formula	symmetry	case	method	remark	result	experiment
cubic AuCaSrSb	F$\bar{4}$3m, cubic	-	DFT (LDA)	-	elastic stiffness constant C$_{44}$ 21.05 GPa; isotropic Poisson ratio (VRH) 0.287; v$_{L}$ (polycrystal) 3.510 km s⁻¹; shear sound speed (polycrystalline) 1.918 km s⁻¹; θ$_{D}$ from elastic constants 214.3 K	-
rhombohedral Al$_{2}$Ga$_{3}$PAs$_{4}$	R3m, rhombohedral	-2.4% [11$\bar{2}$0] uniaxial strain	PBEsol0	-	lowest zone-center optical phonon frequency (negative if imaginary) 48.13 1/cm	-
GdOH	P4/nmm	-	DFT (LDA)	doubtful	harmonic average of the effective mass of holes over crystal directions 1.142 m₀	-
triclinic InLiK$_{2}$Br$_{2}$Cl$_{4}$	P1, triclinic	-	DFT-PBEsol	-	static dielectric constant 7	-
hexagonal Ag$_{2}$Rb$_{2}$SeTe	P$\bar{6}$m2, hexagonal	-	DFT-HSE06	-	calculated E$_{g}$ (direct) 0.696 eV	-
Nb3C2	R3m	on the lattice of Zr3C2	optB88-vdW	-	density of states N(E) averaged over approximately E$_{F}$ ± 0.2 eV 0.595 states/eV per atom	-
ScTaN2	P63/mmc	-	MACE-MPA-0 (machine-learned potential)	-	ΔH$_{f}$ -1.7 eV/atom	-
orthorhombic SnP$_{3}$	Pmm2, orthorhombic	with the lattice vectors of SnAs$_{3}$	vdW-DF3-opt2	-	density of states N(E) averaged over approximately E$_{F}$ ± 0.2 eV 0.538 states/eV per atom	-
SrO2	Cmcm	-	DFT-PBEsol	-	static dielectric constant 7	-
RbKSb2S4	C2	-0.8% (001) biaxial strain	PET-OMat-S+D3(BJ) (machine-learned potential)	-	strain energy 0.481 meV atom⁻¹; average of the two in-plane principal stresses (tension taken as positive) -0.327 GPa	-
Ga2AsSb	P3m1	+2.4% uniaxial strain along [11-20]	HISS	-	calculated bandgap energy 0.4 eV	unstrained GaAs0.5Sb0.5 (alloy, F-43m): band gap 0.81 eV
tetragonal InW$_{2}$Si$_{3}$	P4mm, tetragonal	-	SCAN	-	density of states N(E) averaged over approximately E$_{F}$ ± 0.2 eV 0.368 states/eV per atom	-
MgCd2O3	P3m1	-	PET-OMAD-S (machine-learned potential)	-	Tr(κ$_{L}$)/3 at 300 K 11.05 W/m·K; lattice thermal conductivity κ$_{⊥}$ (normal to c) at 300 K 13.21 W/m·K; c-axis lattice thermal conductivity at 300 K 6.735 W/m·K; isotropic average of the lattice thermal conductivity tensor at 300 K in the absence of isotopic disorder 11.52 W/m·K	-
A15 V3Ir	Pm-3n	+3.6% biaxial strain in the (111) plane	DFT-HSE06	-	density of states N(E) averaged over approximately E$_{F}$ ± 0.2 eV 0.392 states/eV per atom; strain energy 46.23 meV atom⁻¹; average of the two in-plane principal stresses (tension taken as positive) 14.51 GPa	-
trigonal Al$_{2}$GaIn$_{3}$As$_{6}$	P3m1, trigonal	-	DFT-HSE06	-	calculated bandgap energy 0.8 eV	-
rhombohedral HgMg$_{4}$S$_{2}$Se$_{3}$	R3m, rhombohedral	shear strain of +3.6% between the [11$\bar{2}$0] and [0001] directions	BEEF-vdW	-	strain energy 1.483 meV atom⁻¹; shearing stress (τ) 0.521 GPa	-